Simulation summary

Y$_{3}$ONTe$_{2}$ (space group Pnma, #62) by r²SCAN → mean phonon frequency (Y) 162 cm-1, mean phonon frequency (O) 413 cm-1, mean phonon frequency (N) 468 cm-1, mean phonon frequency (Te) 97 cm-1
Ag$_{2}$Mg$_{3}$F$_{8}$ (space group C2/m, #12) by r²SCAN → mean phonon frequency (Ag) 84 cm-1, mean phonon frequency (Mg) 347 cm-1, mean phonon frequency (F) 290 cm-1
AgCd2AlS4 (space group I-42m) by r²SCAN → mean phonon frequency (Ag) 66 cm-1, mean phonon frequency (Cd) 97 cm-1, mean phonon frequency (Al) 329 cm-1, mean phonon frequency (S) 255 cm-1
AlB12C2 (space group Cm) by r²SCAN → mean phonon frequency 694 cm-1, Debye temperature of the mean phonon frequency 1331 K, widest phonon gap 29 cm-1, zero point energy 129.0 meV/atom, isochoric specific heat at 298 K 0.933 J/(g K)
Hf2NbC3 (space group P-3m1) by r²SCAN → mean phonon frequency (Hf) 159 cm-1, mean phonon frequency (Nb) 194 cm-1, mean phonon frequency (C) 568 cm-1
BaP$_{8}$ (space group P$\bar{1}$, #2) by r²SCAN → mean phonon frequency (Ba) 79 cm-1, mean phonon frequency (P) 286 cm-1
β-Ag2Te (space group P21/c) by r²SCAN → mean phonon frequency (Ag) 75 cm-1, mean phonon frequency (Te) 94 cm-1
SrPdIn (space group Pnma, #62) by r²SCAN → mean phonon frequency (Sr) 106 cm-1, mean phonon frequency (Pd) 90 cm-1, mean phonon frequency (In) 100 cm-1
titanite-type CaAlSiO$_{4}$F by r²SCAN → mean phonon frequency (Ca) 224 cm-1, mean phonon frequency (Al) 436 cm-1, mean phonon frequency (Si) 595 cm-1, mean phonon frequency (O) 512 cm-1, mean phonon frequency (F) 384 cm-1
Nb2PdSe2S4 (space group C2/m) by r2SCAN+rVV10 → mean phonon frequency (Pd) 146 cm-1, mean phonon frequency (Nb) 204 cm-1, mean phonon frequency (Se) 162 cm-1, mean phonon frequency (S) 276 cm-1
Ca$_{2}$Hf$_{7}$O$_{16}$ (space group R$\bar{3}$, #148) by r²SCAN → mean phonon frequency (Ca) 192 cm-1, mean phonon frequency (Hf) 164 cm-1, mean phonon frequency (O) 451 cm-1
LuCuO$_{2}$ (space group P6$_{3}$/mmc, #194) by r²SCAN → mean phonon frequency (Lu) 128 cm-1, mean phonon frequency (Cu) 159 cm-1, mean phonon frequency (O) 450 cm-1
Ag2MgCr2O8 (space group Amm2) by r²SCAN → mean phonon frequency (Ag) 90 cm-1, mean phonon frequency (Mg) 293 cm-1, mean phonon frequency (Cr) 429 cm-1, mean phonon frequency (O) 420 cm-1
BaIBr (space group Pnma) by r2SCAN+rVV10 → mean phonon frequency (Ba) 78 cm-1, mean phonon frequency (I) 68 cm-1, mean phonon frequency (Br) 99 cm-1
LiCu$_{2}$AsS$_{4}$ (space group I$\bar{4}$2m, #121) by r²SCAN → mean phonon frequency (Li) 315 cm-1, mean phonon frequency (Cu) 116 cm-1, mean phonon frequency (As) 207 cm-1, mean phonon frequency (S) 250 cm-1
MgZrPd$_{2}$Bi$_{2}$ (space group I$\bar{4}$2d, #122) by r²SCAN → mean phonon frequency 133 cm-1, Debye temperature of the mean phonon frequency 255 K, widest phonon gap 17 cm-1, zero point energy 24.8 meV/atom, isochoric specific heat at 298 K 0.193 J/(g K)
CuGeAsS (space group R3m, #160) by r²SCAN → mean phonon frequency 192 cm-1, Debye temperature of the mean phonon frequency 368 K, widest phonon gap 66 cm-1, zero point energy 35.6 meV/atom, isochoric specific heat at 298 K 0.377 J/(g K)
inverse perovskite Sr$_{3}$SbN by r2SCAN+rVV10 → mean phonon frequency (Sr) 111 cm-1, mean phonon frequency (Sb) 85 cm-1, mean phonon frequency (N) 339 cm-1
BaSr$_{2}$O$_{3}$ (space group Immm, #71) by r²SCAN → mean phonon frequency (Ba) 104 cm-1, mean phonon frequency (Sr) 136 cm-1, mean phonon frequency (O) 271 cm-1
Cs$_{3}$TaSe$_{4}$ (space group Pnma, #62) by r2SCAN+rVV10 → mean phonon frequency (Cs) 56 cm-1, mean phonon frequency (Ta) 155 cm-1, mean phonon frequency (Se) 125 cm-1
Ba4SrTe5 (space group R-3m) by r2SCAN+rVV10 → mean phonon frequency (Ba) 83 cm-1, mean phonon frequency (Sr) 100 cm-1, mean phonon frequency (Te) 84 cm-1
Ba4 La2 O12 Ru1 Sb1 (space group C2/m, #12) by r²SCAN → mean phonon frequency (Ba) 90 cm-1, mean phonon frequency (La) 152 cm-1, mean phonon frequency (Ru) 261 cm-1, mean phonon frequency (Sb) 244 cm-1, mean phonon frequency (O) 359 cm-1
BaNpO$_{4}$(OH)·H$_{2}$O (space group P$\bar{1}$, #2) by r²SCAN → mean phonon frequency (Ba) 97 cm-1, mean phonon frequency (Np) 164 cm-1, mean phonon frequency (O) 373 cm-1, mean phonon frequency (H) 1666 cm-1
Péligot's salt (potassium chlorochromate) by r²SCAN → mean phonon frequency (K) 107 cm-1, mean phonon frequency (Cr) 415 cm-1, mean phonon frequency (Cl) 163 cm-1, mean phonon frequency (O) 421 cm-1